DD-PBE0 on HSE06 geometries gives C_{i} in alpha-alumina (charge +3, spin 1/2, about C1 symmetry, nucleus: Al with 6 O at 1.83 to 2.05 Å, 2.36 Å from the atom with the most spin) (remark: a lower, rearranged state exists) a ²⁷Al quadrupolar coupling constant of 4.74 MHz and a site spin magnetisation (Voronoi-cell integration) of 0.004 electrons.